NbIr (space group Cmmm, No. 65) by TASK -> density of states within about 0.2 eV of the Fermi level 0.721 states/eV per atom, mean Fermi velocity 4.753 10⁵ m/s
A15 Nb3Ge (space group Pm-3n) by r2SCAN+SOC -> density of states within about 0.2 eV of the Fermi level 1.357 states/eV per atom